First-principles data

r2SCAN predicts that Pb substituting for P in BaAu2P4 (Fddd) (1 in 16) has a substitution energy of 1.43 eV.

SOGGA gives a F$_{\mathrm{O}}$ center (next to 2 Ti) in Ba$_3$Ti$_2$PbO$_9$ (#164) (1 in every 18 substituted) (remark: doubtful: it includes the strain energy of another functional's geometry) a substitution energy of -0.81 eV.

HSE06 gives a Sr$_{\mathrm{K}}$ center (6-fold site) in K$_4$PtP$_2$ (#166) (1 in every 16 substituted) (remark: doubtful: a missing or small moment may come from starting with too little spin, or none) a substitution energy of -1.36 eV.

r2SCAN gives Zn substituting for Cu in ScTiCu4GaAl (P4/mmm) (1 in 16) a substitution energy of 0.28 eV.